fluorinated monoclinic HfO2(001), with 7.6 bridging F per nm², Cl atom (in Cl3Si; bonded to Si, and to Hf of the surface) of reacted SiCl4 (split into Cl3Si (on Hf and O) and Cl (on Hf)), coverage 0.95 per nm² by PBEsol ΔSCF on r2SCAN+rVV10 geometries (remark: not checked against measurements; one of several forms of this termination; the surface is metastable, as it has a lower form; other products may be lower) -> core-level Cl 2p3/2 binding-energy shift (relative to Cl bonded to Si in gaseous SiCl4) -0.94 eV
uncovered (111) face of iridium, Cl atom (bonded to Si, and to Ir of the surface) of intact adsorbed SiCl2, θ = 0.98 nm⁻² by PBEsol ΔSCF on r2SCAN+rVV10 geometries (remark: not checked against measurements; at best metastable, as a reacted form is lower) -> core-level Cl 2p3/2 binding-energy shift (relative to Cl bonded to Si in gaseous SiCl2, after adding the adsorbate-free surface's work function) -1.72 eV